First-principles data

formula, system, method, remark, result
free-standing (101) slab of polar orthorhombic (Pca21) Hf0.5Zr0.5O2 with 8 cation layers, "polar axis c, Hf and Zr in alternate planes, with 1 × (O added as a peroxide) on each face per 37 Å² cell", r²SCAN on r²SCAN+rVV10 geometries, not checked against measurements; includes the effect of the field from its faces' net charge; the bare film is only metastable; it may have no barrier to the lower form; only metastable, "energy change from the bare film (per O added as a peroxide, taking up O2, negative if favorable) -0.293 eV"
a free-standing (010) film of 6 cation layers cut from antipolar orthorhombic (Pbca) HfO2, "indexed on a 10.0 × 5.2 × 5.0 Å cell, with 5 H2O taken up on each face per 50 Å² cell", r²SCAN+rVV10, this method missed its lab check; the bare film is only metastable, "energy change from the bare film (per H2O taken up, negative if favorable) -1.577 eV"
free-standing (101) slab of polar orthorhombic (Pca21) ZrO2 with 8 cation layers, "polar axis c, with 3 NH3 taken up on each face per 37 Å² cell", PBEsol on r²SCAN+rVV10 geometries, not checked against measurements; includes the effect of the field from its faces' net charge; the bare film is only metastable; it may have no barrier to the lower form; only metastable, "energy change from the bare film (per NH3 taken up, negative if favorable) -0.991 eV"